Task: estimate the MACE-MPA-0 (machine-learned potential) result for the silver cadmium gallium oxide AgCd2GaO4 [Pmn21] (remark: without LO-TO splitting).
Answer: maximum zone-center phonon frequency (no LO-TO splitting) 592 1/cm

Task: estimate the SCAN result for intermetallic TaW [Pmm2].
Answer: V/N 17 Å³ per atom

Q: What does AM05 give for CGeSi6 [R3m]?
A: The calculated electronic band gap is 0.0 eV.

Q: What does PBEsol give for NbW2Pd3 [P4/mmm]?
A: The bulk modulus is 256 GPa.